With LDA, we obtain for Mg2Cu3Au (R-3m) a density of 8.278 g/cm³, a mean distance to the nearest neighbour of 2.597 Å, a lattice constant a of 4.864 Å and a mean distance from the Au site to its 6 nearest neighbours of 2.556 Å. Calculations on ZnSnPBi (Pmm2) with GGA-PBEsol yield a formation energy of 0.11 eV/atom. Calculations on alpha-quartz-type aluminum phosphate (ε_[11-20] = +3%, uniaxial) with GGA-PBEsol yield an electron effective mass of 0.52 m_e. Calculations on LaFeAl2O6 (I-42m) with GGA-PBEsol (remark: not the ground state) yield a formation energy of -2.60 eV/atom. Calculations on TiMoN (I41md) (+0.8% equibiaxial strain in (001)) with GGA-PBE yield a lattice constant a of 4.263 Å, a lattice constant c of 8.095 Å, a density of 7.124 g/cm³, a mean distance to the nearest neighbour of 2.055 Å, a shortest distance from Ti to its first shell of neighbours of 2.046 Å and a longest distance from Ti to its first shell of neighbours of 2.132 Å. With GGA-PBEsol, we obtain for IrCo2Al (Immm) (ε_[100] = -1.5%, uniaxial) (remark: doubtful: the average over energy may be far from the value at the Fermi level itself, and can even change the other way) a density of states within about 0.2 eV of the Fermi level of 1.034 states/eV per atom. Calculations on YIn3Te4 (I422) with r²SCAN yield a formation energy of -0.53 eV/atom. Calculations on lanthanum hexaboride (LaB6) (Pm-3m) (-2% equibiaxial strain in (111)) with r²SCAN yield a density of states within about 0.2 eV of the Fermi level of 0.127 states/eV per atom, an energy relative to the unstrained cell of 9.403 meV/atom and a mean in-plane stress, positive in tension of -7.215 GPa. With GGA-PBEsol, we obtain for TbAl4 (Imma) (-1% equibiaxial strain in (001)) a magnetic moment of 1.15 μB/atom. Calculations on MnFe2Pd4Ni5 (Pmm2) (ε_biax = +2.4% in the (100) plane, all other strains zero) with r²SCAN yield a magnetic moment of 1.27 μB/atom. Calculations on Ge3SnTi2O9 (P4/mmm) with GGA-PBE yield a volume of 12.3 Å³/atom. Calculations on In3Al2N5 (R3m) with HSE yield a calculated band gap of 1.40 eV. In experiments on Al0.40In0.60N (alloy, P63mc), the optical gap is 2.3 eV (film, 298 K, apparent gap, high residual carrier concentration, optical transmittance).